Ca3MgPNI2 (#6)
functional: DSH
calculated direct gap E_g,dir: 2.976 eV

SrCa2MgO4 (#65)
functional: r2SCAN meta-GGA
direction-averaged hole mass m_h (harmonic mean): 0.912 mₑ
maximum phonon frequency at Γ (simulation cell): 498.4 1/cm

ScSbTi4O11 (#8)
functional: GGA-PBEsol
remark: doubtful: the cell and its end members may not have kept one structure
E_mix (ref. Sc2Ti4O11 and Sb2Ti4O11, both C2/m): 15.15 meV per atom

Ta3As (#223)
functional: GGA-PBEsol
electronic DOS in a window of about ±0.2 eV centered on the Fermi energy: 0.435 states/eV per atom
Hill shear modulus: 94.57 GPa
VRH-averaged elastic modulus E: 246.1 GPa
elastic stiffness constant C11: 368.4 GPa
elastic stiffness constant C12: 125.3 GPa
elastic stiffness constant C44: 79.89 GPa

VPSe (#71), lattice fixed to that of NbPSe
functional: r2SCAN meta-GGA
net magnetization: 0.3 μB/atom

Y3Pt2Ga (P4/mmm)
functional: rev-vdW-DF2
E_form: -1.0 eV atom⁻¹

Cd2Sn2S3Se (#8), lattice fixed to that of Pb2Sn2S3Se
functional: HSE06 hybrid DFT
calculated direct gap E_g,dir: 1.488 eV

Cs2AgBiCl6 double perovskite (Fm-3m)
functional: r2SCAN+SOC
calculated electronic band gap: 1.7 eV
observed: band gap = 2.77 eV (elpasolite (double perovskite), powder, indirect)